Simulation summary

Calculations on an unsupported (001) nanosheet comprising 6 cationic layers of t-ZrO2 (P42/nmc) (indexed on a 3.6 × 3.6 × 5.2 Å cell, with 2 × (O replaced by NH) on each face per 26 Å² cell) with HSE06 on r2SCAN+rVV10 geometries (remark: not checked against measurements; sensitive to the arrangement of H) yield an absolute difference in E_vac between the top and bottom surfaces of 0.00 eV and an IE shift vs. bare film (from bulk E_v, avg. of both faces) of -2.05 eV.
With r2SCAN meta-GGA, we obtain for the (0001) I2 intrinsic stacking fault in AlN in P6_3mc, No. 186 (under 2% compressive biaxial strain in the plane, repeated every 50 Å) (remark: not checked against measurements) a calculated band gap of the perfect crystal of 5.276 eV.
With harmonic transition-state theory on r2SCAN+rVV10//rev-vdW-DF2, we obtain for the surface reaction MoO2Cl2_ads → MoO2Cl_ads + Cl_ads on Mo(321) with 10.8 × 10¹⁴ cm⁻² of preadsorbed H (1.11 nm² cell) (remark: the same calculation in rev-vdW-DF2 missed its lab check on clean surfaces' barriers; the layer rearranges into a higher form than its reference, and a lower one may exist; may be too fast, as any rise to the separated fragments isn't counted) a log10 of the reactive sticking probability at 300 °C, assuming no blocking by the layer of 0.0.
Calculations on dissociation of adsorbed cyclo[C(CH2CH3)CH2CH2CH2CH] into cyclo[C(CH2CH3)CH2CH2CHCH]* and H* on Rh(111) with rev-vdW-DF2 (remark: this method missed its lab check) yield an activation energy from the adsorbed reactant of 0.31 eV and an apparent activation energy relative to the gas-phase reactant of -1.12 eV.